| compound | theory | remark | E_m of the Mo–vacancy complex on Ru sites, ∥ [1-210] [eV] | E_m of the Mo–vacancy complex on Ru sites, ∥ [10-1-2] [eV] |
|---|---|---|---|---|
| Mo diffusion along the (10-11)[1-210] symmetric tilt grain boundary in hcp Ru | DFT-r2SCAN | this method missed its lab check | 1.92 | 2.58 |